r²SCAN run on Y4Cu2ZnAl in R-3m finished: calculated band gap Eg = 0.00 eV
HSE06 run on V2O3F in Cmcm, No. 63 finished: calculated band gap Eg = 2.70 eV
HSE06 run on Tl2PaBr4Cl2 in C2/m, No. 12 finished: calculated band gap Eg = 2.76 eV
HSE06 run on U3Ni3Sb4 in I-43d, No. 220 finished: calculated band gap Eg = 0.95 eV [experiment: band gap 0.27 eV (Y3Au3Sb4 type, polycrystal, thermal gap from exp(Eg/2kT) fit above about 230 K, resistivity and Hall effect)]
HSE06 run on alpha-NdB3O6 (remark: 4f levels left out) finished: calculated band gap Eg = 7.38 eV
HSE06 run on HgHF3 in P21/c finished: calculated band gap Eg = 3.55 eV
HSE06 run on CsCaSmCl6 in P-31c, No. 163 (remark: 4f levels left out) finished: calculated band gap Eg = 6.79 eV
r²SCAN+rVV10 run on LiPaUSe4 in Imma, No. 74 finished: calculated band gap Eg = 0.33 eV
HSE06 run on stillwellite-type PrGeBO5 in P31 (remark: 4f levels left out) finished: calculated band gap Eg = 6.03 eV
HSE06 run on Gd3Al4AmO12 in Pm, No. 6 finished: calculated band gap Eg = 3.27 eV
HSE06 run on Ca4Bi2O in P21/m, No. 11 finished: calculated band gap Eg = 0.57 eV
HSE06 run on Ba3Sr3PuO8 in R-3m, No. 166 finished: calculated band gap Eg = 3.15 eV
r²SCAN+rVV10 run on ordered Y3IrTe1.5Se0.5 in C2/m, No. 12 finished: calculated band gap Eg = 0.00 eV
HSE06 run on C8H7N3O3 in Cc, No. 9 finished: calculated band gap Eg = 2.72 eV
r²SCAN+U run on Fe2O(CO3)2 in P21/c, No. 14 finished: calculated band gap Eg = 3.01 eV
HSE06 run on AuPClF3 in Pnma, No. 62 finished: calculated band gap Eg = 4.20 eV
HSE06 run on AgCuAl2Te4 in I-42m, No. 121 finished: calculated band gap Eg = 1.50 eV
r²SCAN run on Mg3Ir5B2 in P4/mbm, No. 127 finished: calculated band gap Eg = 0.00 eV
HSE06 run on AgCuSe in Cm, No. 8 finished: calculated band gap Eg = 1.08 eV
r²SCAN run on Rb2NaRuF6 in Fm-3m finished: calculated band gap Eg = 0.84 eV
HSE06 run on Tl5I2Br3 in C2/m finished: calculated band gap Eg = 2.58 eV
HSE06 run on CsAlSbH in R3m, No. 160 finished: calculated band gap Eg = 2.40 eV
HSE06 run on K2S2O5 in P21/m finished: calculated band gap Eg = 4.75 eV
HSE06 run on Ac2TcO5 in I4/m finished: calculated band gap Eg = 1.92 eV